* In-Ga-Zn oxide (amorphous, 5:1:3 metal atomic ratio), O atom (bonded to 2 In and 2 Zn; 2.90 Å from the defect) at an O vacancy with one H 2.5 Å away (charge -1; as H on metal; the missing O was bonded to 2 In, 1 Ga and 1 Zn; the metals nearest to the vacant site are In at 1.8 Å, In at 1.9 Å, In at 2.7 Å, In at 3.3 Å and Ga at 3.6 Å): HSE06 on r²SCAN geometries (remark: such values missed their lab check; a learned potential made the glass; it may ionize in a larger cell; metals trap two of the electrons, and in HSE06 such forms are almost never as stable as charge +1) C_Q(¹⁷O) -1.87 MHz
* monolayer GaInS2Se in the α-In2Se3 structure (bottom to top: S-Ga-Se-In-S), relative to polar (tetrahedral site at bottom), AbCaB stacking with both metal sites octahedral and the middle anion centred, polar lattice: r2SCAN meta-GGA (remark: not checked against measurements) energy measured from that of the polar configuration 429.88 meV per 5-atom cell